Calculated properties

1. Cd3GeS3Te (No. 38): r²SCAN average electron effective mass 0.36 mₑ
2. CO2 (Cmce), at 1 GPa: LDA average electron effective mass 1.25 mₑ
3. Ni2CrTaO6 (No. 146): PBEsol (remark: doubtful) average electron effective mass 2.97 mₑ
4. Sr2HfSe4 (No. 11), at the lattice parameters of Ba2HfSe4: r²SCAN average electron effective mass 0.74 mₑ
5. Sr2PI (No. 166), at the lattice parameters of Sr2AsI: mBJ average electron effective mass 0.55 mₑ
6. ordered In0.5Al0.5Sb (No. 160), (0001) in-plane biaxial strain of +2%: r²SCAN average electron effective mass 0.05 mₑ
7. Rb2SiH5F (No. 107): r²SCAN average electron effective mass 0.57 mₑ
8. ZrP2O6H2 (No. 164), (0001) in-plane biaxial strain of -0.8%: LDA (remark: doubtful) average electron effective mass 1.03 mₑ
9. C2H6IP (No. 61): optB88-vdW (remark: doubtful) average electron effective mass 2.39 mₑ
10. SrBaO4 (C2/m): AM05 average electron effective mass 0.57 mₑ
11. Sr2InBiO2Te3 (No. 8): PBEsol (remark: doubtful: the gap is so narrow that the bands may be inverted) average electron effective mass 0.40 mₑ
12. ZnIn2GeO6 (No. 146): PBEsol average electron effective mass 0.18 mₑ
13. CsKNaSb (No. 164): r²SCAN average electron effective mass 0.18 mₑ
14. Na2CdSiSe4 (No. 121): PBEsol average electron effective mass 0.19 mₑ
15. Ga5AlB2N8 (P3m1), at 12 GPa: HSE06 average electron effective mass 0.37 mₑ
16. ZrMo2O8 (P-3m1): AK13 average electron effective mass 0.96 mₑ
17. Li2CsICl2 (I-42m): HSE06 average electron effective mass 0.40 mₑ
18. Cu2BiSbS2F4 (No. 38): rSCAN average electron effective mass 0.46 mₑ
19. Rb2AuCuSe2 (No. 12): LDA average electron effective mass 0.32 mₑ
20. ordered Zr0.25Ti0.75O2 (No. 6), +1.2% uniaxial strain parallel to [010]: r²SCAN+rVV10 (remark: doubtful) average electron effective mass 3.93 mₑ
21. BaPb2Te3 (P-3m1): AM05 average electron effective mass 0.18 mₑ
22. SnZnSe2 (No. 156): rev-vdW-DF2 (remark: doubtful: the gap is so narrow that the bands may be inverted) average electron effective mass 0.07 mₑ
23. ordered Ga0.75Al0.25N (No. 156), -0.8% uniaxial strain parallel to [0001]: r²SCAN average electron effective mass 0.22 mₑ
24. calcium orthovanadate (No. 5): AM05 average electron effective mass 2.26 mₑ